Calculated properties

Task: estimate the PET-MAD-S 1.6 (machine-learned potential) result for rhombohedral Al<sub>5</sub>P<sub>2</sub>AsSb<sub>2</sub> (#160).
Answer: lowest optical phonon at the zone centre (negative if imaginary) 42.92 cm⁻¹, mean lattice thermal conductivity at 300 K 26.09 W/(m K), lattice thermal conductivity across the c axis at 300 K 32.10 W/(m K) and mean lattice thermal conductivity at 300 K with a single isotope of each element 26.37 W/(m K)

Q: What does WC give for tetragonal TaMo<sub>2</sub> (#123)?
A: The calculated band gap is 0.00 eV.

Q: What does r2SCAN+D3(BJ) give for HfTiSe4 (P2/m) (at 4 GPa)?
A: The lattice constant a is 5.790 Å, the lattice constant b is 3.587 Å, the lattice constant c is 6.214 Å, the density is 6.978 g/cm³, the mean distance to the nearest neighbour is 2.558 Å and the shortest distance from Hf to its first shell of neighbours is 2.617 Å.

Q: What does PBEsol give for rhombohedral InGa<sub>3</sub>N<sub>4</sub> (#160) (+0.75% shear strain between [1-100] and [11-20]) (remark: without LO-TO splitting)?
A: The highest zone-center phonon is 710 cm⁻¹.